A (10-10)-oriented surface of BaPd2Ga (P6_3/mmc, No. 194) (thickness t = 11.4 Å) was studied in HISS (remark: doubtful: it includes the strain energy of another functional's geometry), where its surface energy equals 1.0 J/m2.

Within HSE06, a (001)-oriented surface of Au4Ag3In2 (C2/m, No. 12) (thickness t = 8.4 Å) is found to have a work function of 4.3 eV.